ordered AlSb₀.₅P₀.₅ (I4̄2d)
functional: r²SCAN
shear modulus: 41 GPa
Young's modulus: 103 GPa

Pd₅Nb₄ (I4/mmm)
functional: r²SCAN
shear modulus: 63 GPa
Young's modulus: 170 GPa

L12 Ir₃Ti (Pm3̄m)
functional: r²SCAN
shear modulus: 182 GPa
Young's modulus: 459 GPa

Pr3InO (Pm-3m)
functional: r2SCAN+rVV10
shear modulus: 47 GPa
Young's modulus: 118 GPa

Ti₄GeSb₂ (I4/mcm)
functional: r²SCAN
shear modulus: 56 GPa
Young's modulus: 140 GPa

Fe₄BaNaAs₄ (Cmmm)
functional: r²SCAN
shear modulus: 27 GPa
Young's modulus: 68 GPa

CaSr₂O₃ (P3̄m1)
functional: r²SCAN
shear modulus: 64 GPa
Young's modulus: 159 GPa

Gd₂CaO₄ (Pnma)
functional: r²SCAN
shear modulus: 56 GPa
Young's modulus: 141 GPa

Cu₅Ge (R32)
functional: r²SCAN
shear modulus: 44 GPa
Young's modulus: 121 GPa

MgY₄S₇ (Cm)
functional: r2SCAN+rVV10
shear modulus: 40 GPa
Young's modulus: 103 GPa

scandium monoselenide (P6₃/mmc)
functional: r²SCAN
shear modulus: 53 GPa
Young's modulus: 131 GPa

VZrKF₇ (Pnna)
functional: r2SCAN+U
shear modulus: 27 GPa
Young's modulus: 65 GPa

Ta₂Cr₂O₁₁ (P2₁/m)
functional: r2SCAN+U
shear modulus: 26 GPa
Young's modulus: 63 GPa

VCa₅N₅ (Pbcm)
functional: r²SCAN
shear modulus: 55 GPa
Young's modulus: 141 GPa

Ir₂NbTi₃ (Cmmm)
functional: r²SCAN
shear modulus: 96 GPa
Young's modulus: 251 GPa

In₂Ti₆O (C2/m)
functional: r²SCAN
shear modulus: 59 GPa
Young's modulus: 151 GPa

SnZnTl₂Te₄ (I4̄2m)
functional: r2SCAN+rVV10
shear modulus: 16 GPa
Young's modulus: 41 GPa

Cu₈KAs₄ (I4/m)
functional: r²SCAN
shear modulus: 28 GPa
Young's modulus: 76 GPa

Ti₃MgLa₄O₁₂ (P1̄)
functional: r²SCAN
shear modulus: 75 GPa
Young's modulus: 195 GPa

CaGe3Se4 (Pm)
functional: r2SCAN+rVV10
shear modulus: 22 GPa
Young's modulus: 56 GPa

Ga₃Te₄ (P4̄3m)
functional: r2SCAN+rVV10
shear modulus: 6 GPa
Young's modulus: 17 GPa

Ho3SiS2 (Immm)
functional: r²SCAN
shear modulus: 61 GPa
Young's modulus: 149 GPa

MnNiO₂F₂ (P2/c)
functional: r2SCAN+U
shear modulus: 77 GPa
Young's modulus: 197 GPa

Co₉YSi₂ (I4₁/amd)
functional: r²SCAN
shear modulus: 61 GPa
Young's modulus: 162 GPa